Simulation summary

## gas-phase dissociative ionization e⁻ + ZrCl3(NHMe) → ZrCl3 + NHMe⁺ (rearranged) + 2 e⁻
PBE0-D3(BJ)//ωB97X-D3(BJ) results
remark: not checked against measurements
thermochemical threshold at 0 K: 10.03 eV

## the gas-phase dissociative electron attachment e⁻ + Ni(CO)3(NMe3) → Ni(CO)3⁻ + NMe3
PBE0-D3(BJ)//ωB97X-D3(BJ) results
remark: not checked against measurements
thermochemical threshold at 0 K: -0.49 eV

## dissociative electron attachment to gas-phase IrH<sub>2</sub>Cl<sub>2</sub> yielding IrH<sub>2</sub>Cl⁻ + Cl
B2GP-PLYP-D3(BJ)//ωB97X-D3(BJ) results
remark: not checked against measurements
thermochemical threshold at 0 K: 0.87 eV

## gas-phase EI fragmentation pathway ZrCl<sub>4</sub>(CO) + e⁻ → ZrCl<sub>3</sub>(CO) + Cl⁺ + 2e⁻
ωB97M-V//ωB97X-D3(BJ) results
remark: not checked against measurements
thermochemical threshold at 0 K: 17.51 eV

## gas-phase dissociative ionization e⁻ + Sb(OEt)2 → Sb(OEt)⁺ + OEt + 2 e⁻
B2GP-PLYP-D3(BJ)//ωB97X-D3(BJ) results
remark: not checked against measurements; a structure keeps a stray imaginary mode
thermochemical threshold at 0 K: 10.36 eV

## gas-phase ion-pair formation e⁻ + tBuNH2 → CH3C(CH2)(CH3)NH2⁺ (rearranged) + H⁻ + e⁻, parent molecule: tert-butylamine
CCSD(T)//ωB97X-D3(BJ) results
remark: not checked against measurements
thermochemical threshold at 0 K: 8.55 eV

## gas-phase ion-pair formation e⁻ + Ge(iPr)Cl3 → Ge(iPr)Cl2⁺ + Cl⁻ + e⁻
ωB97M-V//ωB97X-D3(BJ) results
remark: not checked against measurements
thermochemical threshold at 0 K: 7.86 eV

## dissociative electron capture by gaseous HfO<sub>2</sub> to give HfO + O⁻
CCSD(T)//ωB97X-D3(BJ) results
remark: not checked against measurements
thermochemical threshold at 0 K: 3.92 eV

## gas-phase EI fragmentation pathway SnOF + e⁻ → SnF + O⁺ + 2e⁻
B2GP-PLYP-D3(BJ)//ωB97X-D3(BJ) results
remark: not checked against measurements
thermochemical threshold at 0 K: 17.01 eV

## formation of the IrO⁺/OH⁻ ion pair in electron collisions with free IrO(OH) molecules
CCSD(T)//ωB97X-D3(BJ) results
remark: not checked against measurements; some of this molecule's thresholds have a large triples correction
thermochemical threshold at 0 K: 12.27 eV

## N⁺ + O + 2e⁻ channel of gas-phase NO electron ionization
PBE0-D3(BJ)//ωB97X-D3(BJ) results
remark: not checked against measurements
thermochemical threshold at 0 K: 21.21 eV

## gas-phase dissociative electron attachment e⁻ + EtCp → C5H4⁻ (SMILES [C]1C=CC=C1) + C2H5, parent molecule: ethylcyclopentadienyl radical
PBE0-D3(BJ)//ωB97X-D3(BJ) results
remark: not checked against measurements
thermochemical threshold at 0 K: 2.66 eV

## gas-phase dissociative ionization e⁻ + SH(OiPr) → S(OiPr) + H⁺ + 2 e⁻
r2SCAN-D4//ωB97X-D3(BJ) results
remark: not checked against measurements
thermochemical threshold at 0 K: 16.71 eV

## dissociative electron attachment to gas-phase ReF<sub>3</sub> yielding ReF<sub>2</sub>⁻ + F
ωB97M-V//ωB97X-D3(BJ) results
remark: not checked against measurements
thermochemical threshold at 0 K: 2.73 eV

## the gas-phase ion-pair formation e⁻ + Rh(CNMe) → Rh⁺ + CNMe⁻ (as loosely held pieces) + e⁻, CNMe: methyl isocyanide
PBE0-D3(BJ)//ωB97X-D3(BJ) results
remark: not checked against measurements; an atom's spin-orbit lowering may be too small
thermochemical threshold at 0 K: 9.98 eV

## dissociative electron ionisation of an isolated ScCl molecule (products: Sc, Cl⁺, 2 e⁻)
CCSD(T)//ωB97X-D3(BJ) results
remark: not checked against measurements; a ground state's spin is unsure
thermochemical threshold at 0 K: 17.44 eV